Computed values

K2PbSe2O8 (R-3m) was studied in HSE06+BSE, where its binding energy of the first direct exciton equals 1.553 eV, its lowest optically allowed excitonic transition energy equals 4.111 eV and its refractive index at 589 nm including excitonic effects equals 1.935.